gallium monoarsenide, substitutional W impurity at the Ga site (W_Ga), charge state 0, S = 1/2, approximately D2d symmetry by DD-PBE0 on HSE06 geometries (remark: the ground state is unsure) → net spin magnetization summed over all As sites 0.08 electrons, net spin magnetization summed over all Ga sites 0.15 electrons, net spin magnetization summed over all W sites 0.77 electrons